Task: estimate the transition-state theory with Eckart tunneling on r2SCAN-D4//ωB97X-D3(BJ) result for the protonolysis reaction RuF₅(g) + CH₃CH₂OH(g) → Ru(CH₃CH₂O)F₄(g) + HF(g) (remark: the same calculation in ωB97M-V missed its lab check on rates; in ωB97M-V at 300 °C it's limited by collisions, so only an upper bound; overstated, as the saddle lies below the reactants).
Answer: log10 of the rate constant in cm³ molecule⁻¹ s⁻¹ (100 °C, high-pressure limit) -9.4, log10 of the rate constant in cm³ molecule⁻¹ s⁻¹ (200 °C, high-pressure limit) -9.4, log10 of the rate constant in cm³ molecule⁻¹ s⁻¹ (300 °C, high-pressure limit) -9.3 and log10 of the rate constant in cm³ molecule⁻¹ s⁻¹ (400 °C, high-pressure limit) -9.3

Task: estimate the HSE06 result for an O vacancy near the interfaces of Hf₀.₅Zr₀.₅O₂ over SiO₂ on Si(001) (0.9 Å into the amorphous SiO2 from interface 2, the first interface of SiO2 with Hf0.5Zr0.5O2, at a site bonded to 1 Si + 1 Zr, Fermi level at the VBM of Si, against O2 molecules) (remark: one site in one model; includes a wider rearrangement of the stack; not checked against measurements).
Answer: formation energy (charge +2) 2.35 eV

Q: What does r2SCAN give for a Ga atom (neighbours O at 1.82, 1.88 and 1.94 Å; H at 1.51 Å; nearest metal Zn at 2.76 Å; 1.51 Å from the defect) at an O vacancy holding two H (charge 0; as two H on metals; the missing O was bonded to 1 In and 2 Ga; nearest metals Ga at 2.1 Å, In at 2.1 Å, Ga at 2.4 Å, Ga at 3.2 Å and In at 3.7 Å) in a-InGaZnO (In:Ga:Zn = 3:2:1) (remark: not checked against measurements; a learned potential made the glass; with the core hole its sign may differ)?
A: The initial-state Ga 1s binding-energy shift (relative to its element's mean in the defect-free film) is 0.04 eV and the initial-state Ga 1s binding-energy shift (relative to the same atom without the defect) is -0.27 eV.

Q: What does r2SCAN give for vacant O site near the boundary between non-crystalline Al₂O₃ and non-crystalline SiO₂ (distance to interface 1 = 0.5 Å, in a-SiO₂, neighbors 1 × Al, 1 × Si, E_F − E_VBM(a-Al₂O₃) = 0, μ from the O₂ molecule) (remark: one site in one model; a lower state of another sort isn't counted; not checked against measurements)?
A: The formation energy (charge +2) is 3.07 eV.

Q: What does HISS give for interstitial O near the SiO₂/GaN interfaces on both polar faces (6.2 Å into the amorphous SiO2 from interface 1, the Ga face, (0001), of GaN against SiO2, bonded to 1 O + 1 Si at charge +1, bonded to 1 Ga + 1 Si at charge -2) (remark: one site in one model; its depth differs with its charge; the same calculation in HSE06 missed its lab check)?
A: The effective correlation energy U (charge 0) is 1.39 eV and the effective correlation energy U (charge -1) is 1.32 eV.

Q: What does transition-state theory with Eckart tunneling on r2SCAN-D4//ωB97X-D3(BJ) give for the protolytic cleavage of a ligand from ReF₆ by (CH₃)₂NNH₂ yielding Re(CH₃N(CH₃)NH)F₅ and HF in the gas phase (remark: the same calculation in ωB97M-V missed its lab check on rates; overstated, as the saddle lies below the reactants; strong spin-orbit coupling is left out)?
A: The log10 of the rate constant in cm³ molecule⁻¹ s⁻¹ (100 °C, high-pressure limit) is -13.0, the log10 of the rate constant in cm³ molecule⁻¹ s⁻¹ (200 °C, high-pressure limit) is -13.7, the log10 of the rate constant in cm³ molecule⁻¹ s⁻¹ (300 °C, high-pressure limit) is -14.1 and the log10 of the rate constant in cm³ molecule⁻¹ s⁻¹ (400 °C, high-pressure limit) is -14.3.

Q: What does r2SCAN+rVV10//rev-vdW-DF2 give for the reaction Co(Me-amd)2* → Co(Me-amd)* + Me-amd* on Si-terminated CoSi2(111) precovered with 6.1 Co per nm² (1.49 nm² cell, Me-amd: N,N'-dimethylacetamidinate) (remark: the same calculation in rev-vdW-DF2 missed its lab check on clean surfaces' barriers; may include the slab's own magnetism; the barrier may be too high, as the path starts above the reactants' lowest state; DFT didn't follow the whole path; may be bound too weakly, as this method favours another spin)?
A: The activation barrier from the adsorbed reactant is 0.38 eV.

Task: estimate the r2SCAN-D4//ωB97X-D3(BJ) result for the gas-phase dissociation SnF(hmds) → SnF + hmds (hmds: bis(trimethylsilyl)amido) (remark: not checked against measurements).
Answer: bond dissociation energy at 0 K 3.41 eV